Computed values

Within r2SCAN, the (10-11) Cu1 Ni2 Sn4 surface in R-3m, no. 166 (3.6 Å thick film) is found to have a work function of 4.38 eV. Within LDA, a neutral vacant manganese site in potassium manganese trichloride in P-1, no. 2 (30-atom supercell, referenced to the pure elements) (remark: doubtful: it includes the strain energy of another functional's geometry) is found to have a formation energy of 2.03 eV. Pt3 Sr2 Zn6 in P-62m, no. 189 was studied in r2SCAN+SOC, where its density of states within about 0.4 eV of the Fermi level equals 0.365 states/eV per atom. A neutral vacant zinc site in Li2 Mg1 N2 Zn1 in R3m, no. 160 (24-atom supercell, referenced to the pure elements) was studied in MACE-MPA-0 (machine-learned potential), where its formation energy equals 2.14 eV. A neutral vacant hafnium site in Bi1 Cu1 Hf1 S4 in Imma, no. 74 (calculated in a cell of 28 atoms) was studied in DD-RSH-CAM (remark: doubtful: the moment doesn't fit the electron count, so bands are partly filled on this k-mesh), where its calculated widest gap near the Fermi level equals 0.951 eV, its calculated gap between filled and empty levels equals 0.000 eV, its net spin moment of the cell equals 2.5 μB and its largest spin moment on one atom equals 0.820 μB. the (110) Ag2 In1 Zr1 surface in Fm-3m, no. 225 (4.7 Å thick film) was studied in HSE06, where its calculated band gap equals 0.00 eV. Within PBEsol, the (010) Ge4 Pt2 Rh1 surface in C2/m, no. 12 (5.0 Å thick film) is found to have a surface energy of 1.38 J/m2. Ca1 La2 Se4 in P2/m, no. 10 was studied in SCAN+rVV10, where its calculated widest gap near the Fermi level equals 1.669 eV and its calculated gap between filled and empty levels equals 1.669 eV. the (100) Cd1 Mg2 Se5 Zn2 surface in Imm2, no. 44 (6.2 Å thick film) was studied in HISS, where its calculated band gap equals 3.42 eV. Within PBEsol, neptunium-site lanthanum in Ni2 Np1 in C2/m, no. 12 (1 of 12 replaced) is found to have a substitution energy of -0.34 eV. Within r2SCAN, Br4 Cs2 I2 Ta1 in I4/mmm, no. 139 is found to have a bulk modulus of 11 GPa. Within r2SCAN+D3(BJ)-ATM, a sheet of 2H-vanadium(IV) selenide (3 monolayers) is found to have a net magnetic moment of 0.33 μB/atom.